a mean-field microkinetic model on rev-vdW-DF2 (worse than guessing on published processes) run on thermal ALD of CuAl2 on Al/Cu-terminated θ-CuAl2(101) from [Cu(Me-amd)]2, then AlH3(N(CH3)3), doses: 10 Pa for 2 s then 100 Pa for 10 s, with 5 s purges, Me-amd: N,N'-dimethylacetamidinate (remark: this model missed its lab check; growth from the precursor alone may be false; the precursor already loosens a ligand as it lands; the model has no sink for the precursor's carbon, so any that stays limits growth; saturation is unsure, as dense layers rebuild the surface; the cycles deposit an excess of the co-reactant's metal, off the film's composition, with solid AlN favoured; the co-reactant alone keeps depositing its own metal) finished: net Al growth per cycle (200 °C) = 970000 atoms/nm², net Cu growth per cycle (200 °C) = 2.9 atoms/nm²
a mean-field microkinetic model on optB88-vdW//rev-vdW-DF2 (worse than guessing on published processes) run on thermal ALD of ZrAl3 on Al-terminated D0₂₃-ZrAl3(110) from ZrBr4, then AlCl3, then H2, doses: 10 Pa for 2 s then 100 Pa for 10 s then 100 Pa for 10 s, with 5 s purges (remark: this model missed its lab check; no growth of ZrAl3, with solid ZrCl2 favoured; that may be false, as this functional puts deposition too far uphill; not yet steady) finished: net Al growth per cycle (100 °C) = -0.013 atoms/nm², net Zr growth per cycle (100 °C) = 0.00 atoms/nm²
a mean-field microkinetic model on rev-vdW-DF2 (worse than guessing on published processes) run on thermal ALD of CuAl on Al/Cu-terminated η2-CuAl(001) (axes b < c < a) from Cu(dmap)2, then Al(CH3)3, then H2, doses: 10 Pa for 2 s then 100 Pa for 10 s then 100 Pa for 10 s, with 5 s purges, dmap: 1-dimethylamino-2-propoxide (remark: this model missed its lab check; growth from the precursor alone may be false; the precursor already loosens a ligand as it lands; the model has no sink for the precursor's carbon, so any that stays limits growth; saturation is unsure, as dense layers rebuild the surface; unlimited, CVD-like growth from an endless supply of gas, off the film's composition, with solid C favoured; the amount may depend on the film's assumed reach) finished: net Al growth per cycle (400 °C) = 260 atoms/nm², net Cu growth per cycle (400 °C) = 1200 atoms/nm²
a mean-field microkinetic model on optB88-vdW//rev-vdW-DF2 (worse than guessing on published processes) run on thermal ALD of NiAl on Al-terminated NiAl(100) from Ni(iPr-dad)2, then Al(N(CH3)2)3, then H2, doses: 10 Pa for 2 s then 100 Pa for 10 s then 100 Pa for 10 s, with 5 s purges, iPr-dad: 1,4-diisopropyl-1,4-diazabutadiene (remark: this model missed its lab check; the model has no sink for the precursor's carbon, so any that stays limits growth; no growth of NiAl, with solid C favoured; that may be false, as this functional puts deposition too far uphill; not yet steady) finished: net Al growth per cycle (200 °C) = 0.021 atoms/nm², net Ni growth per cycle (200 °C) = 0.00 atoms/nm²
a mean-field microkinetic model on optB88-vdW//rev-vdW-DF2 (worse than guessing on published processes) run on thermal ALD of Ni2Al3 on Al-terminated Ni2Al3(10-11) using Ni(iPr-amd)2 followed by AlH(CH3)2, doses: 10 Pa for 2 s then 100 Pa for 10 s, with 5 s purges, iPr-amd: N,N'-diisopropylacetamidinate (remark: this model missed its lab check; the precursor already loosens a ligand as it lands; the model has no sink for the precursor's carbon, so any that stays limits growth; the cycles deposit an excess of the co-reactant's metal, off the film's composition, with solid C favoured; the co-reactant alone keeps depositing its own metal) finished: net Al growth per cycle (400 °C) = 110000 atoms/nm², net Ni growth per cycle (400 °C) = 1.4 atoms/nm²
a mean-field microkinetic model on rev-vdW-DF2 (worse than guessing on published processes) run on thermal ALD of TiAl on Al-terminated γ-TiAl(110) from TiCpCl3, then Al(CH3CH(CH2)CH3)3, doses: 10 Pa for 2 s then 100 Pa for 10 s, with 5 s purges (remark: this model missed its lab check; the model has no sink for the precursor's carbon, so any that stays limits growth; saturation is unsure, as dense layers rebuild the surface; no growth of TiAl, with solid C favoured; that may be false, as this functional puts deposition too far uphill; the co-reactant alone keeps depositing its own metal) finished: net Al growth per cycle (400 °C) = 0.14 atoms/nm², net Ti growth per cycle (400 °C) = 0.0068 atoms/nm²
a mean-field microkinetic model on optB88-vdW//rev-vdW-DF2 (worse than guessing on published processes) run on thermal ALD of RuAl on Al-terminated RuAl(100) from Ru(acac)2(CO)2, then AlH3(N(CH3)3), doses: 10 Pa for 2 s then 100 Pa for 10 s, with 5 s purges, acac: acetylacetonate (remark: this model missed its lab check; the precursor already loosens a ligand as it lands; the model has no sink for the precursor's carbon, so any that stays limits growth; some by-products' volatility is assumed; no growth of RuAl, with solid Al2O3 favoured; that may be false, as this functional puts deposition too far uphill) finished: net Al growth per cycle (100 °C) = 0.0084 atoms/nm²